Computed values

Within r2SCAN+rVV10, a surface N atom (bonded to 4 Ga; 2.8 Å below the surface's top heavy atom; one of 12 alike) of Cl-covered GaN(0001) (3 Cl per 4 topmost Ga) (remark: the slab has an unscreened polarization field) is found to have a smallest bond length d(N–Ga) of 1.94 Å and a maximum N–Ga bond length of 1.95 Å.